Calculated properties

| Compound | Symmetry | System | Method | Remark | Result |
|---|---|---|---|---|---|
| monoclinic hafnium oxide | P2₁/c, No. 14 | F-Sr pair (F_{O}–Sr_{Hf}), charge 0, spin 1/2, on the O site with 3 Hf at a mean 2.08 Å, about C1 symmetry, nucleus: Hf with 7 O at 2.04 to 2.23 Å, 3.08 Å from the atom with the most spin | r2SCAN on HSE06 geometries | this charge is never the stable one | integrated spin magnetization in the atom's Voronoi volume -0.004 electrons |
| polar Pca2₁ phase of Hf₀.₅Zr₀.₅O₂ with 12.5 cat.% Ta and N on 6.25% of anion sites | - | cell and ions relaxed to zero stress, single Hf₁₄Zr₁₄Ta₄O₆₀N₄ SQS cell | LDA | - | direction-averaged clamped-strain static permittivity 24.2; εaa(0) at fixed strain, a being the long axis 21.6; ε22(0), electronic plus ionic, at fixed strain 26.0; static k value along the polar c axis at fixed strain 24.9 |
| polar o-phase (Pca21) Hf₀.₅Zr₀.₅O₂ (111) layer between two grounded Pt (111) contacts | - | 6 cation planes thick, ordered alloy, fcc Pt strained to fit the film, abrupt single-domain model, polarization counted from cubic fluorite, with 1/2 O removed for each outermost cation at its top interface, polarized toward the top interface, at the interface that the polarization points toward | r2SCAN+rVV10 | not checked against measurements; an electrode reconstructed | Hf(film)–Pt(electrode) contacts per unit interface area 15.5 per nm²; length of the shortest contact between hafnium in the film and platinum in the electrode 2.69 Å; average Hf(film)–Pt(electrode) bond length 2.99 Å; Zr(film)–Pt(electrode) contacts per unit interface area 15.5 per nm²; length of the shortest contact between zirconium in the film and platinum in the electrode 2.75 Å; average Zr(film)–Pt(electrode) bond length 3.03 Å |
| Sn atom dissolved interstitially in amorphous Zr₂Al₂O₇ | - | averaged over cells with only the lowest-energy site of each counted | PBEsol on r2SCAN geometries | not checked against measurements; a learned potential made the glass; charge or spin leaves the guest in some cells; a charge between them is left out, as it didn't stay on the guest | (0/2+) thermodynamic transition level above the valence band edge 2.81 eV |
| the reaction NH3* + O* → NH2* + OH* on Mo/Si-terminated tetragonal MoSi2(110) | - | - | harmonic transition-state theory on r2SCAN+rVV10//rev-vdW-DF2 | the same calculation in rev-vdW-DF2 missed its lab check on barriers | log10(kf/s⁻¹) at 200 °C, per site at unit coverages 1.7; log10(kf/s⁻¹) at 300 °C, per site at unit coverages 3.4; log10(kf/s⁻¹) at 400 °C, per site at unit coverages 4.6; log10 of the backward rate constant in site⁻¹ s⁻¹ at 300 °C and unit coverages 8.7 |
| amorphous oxide of In and Ga in the atomic ratio 1:5 | - | O atom (bonded to 3 Ga; 2.80 Å from the defect) at an O vacancy with two H 4.2 and 7.2 Å away (charge +2; as one H on metal and a hydroxyl; the missing O was bonded to 3 Ga; the metals nearest to the vacant site are Ga at 1.9 Å, Ga at 2.2 Å, Ga at 2.3 Å, Ga at 3.0 Å and Ga at 3.0 Å) | r2SCAN | such values missed their lab check; a learned potential made the glass | C_Q(¹⁷O) 5.05 MHz; asymmetry parameter of the nuclear quadrupole interaction 0.62 |
| CHNH₂* → NH₂* + CH* on D0₂₃ ZrAl₃(110) (Al-terminated) | - | - | harmonic transition-state theory on rev-vdW-DF2 | this method missed its lab check on barriers | log10 of the rate constant of the forward reaction in s⁻¹ at 200 °C 6.6; log10 of the rate constant of the forward reaction in s⁻¹ at 300 °C 7.8; log10 of the rate constant of the forward reaction in s⁻¹ at 400 °C 8.7; log10 of the backward rate constant in site⁻¹ s⁻¹ at 300 °C and unit coverages -8.0 |
| clean (110)-oriented GaAs surface | - | C atom (in C4H10Ga; bonded to 3 H and C; one of 2 alike) of reacted GaEt3 (split into C4H10Ga (on As) and C2H5 (on Ga)), adsorbed at an areal density of 0.74/nm² | PBEsol ΔSCF on r2SCAN+rVV10 geometries | not checked against measurements; other products may be lower | shift in carbon 1s binding energy from that of carbon bonded to 3 H and one C in gaseous triethylgallium (TEG) -0.92 eV |